First-principles data

| Compound | Functional | Energy of the ⁴T2 crystal-field band of trivalent chromium [eV] | Position of the Cr³⁺ ⁴T_1(⁴F) absorption band [eV] |
|---|---|---|---|
| brownmillerite Ba2In2O5 | NEVPT2 | 1.672 | 2.68 |